Computed values

Sc31WAg32 (Im-3m) / DFT-r2SCAN / atomic volume 19.8 A^3/atom
Rb3Na2 (Fdd2) / r²SCAN+rVV10 / atomic volume 66.8 A^3/atom
Ba24NbMo7O48 (P1) / DFT-r2SCAN / atomic volume 16.3 A^3/atom
CsTbMgTe3 (Cmcm) / DFT-HSE06 / atomic volume 38.7 A^3/atom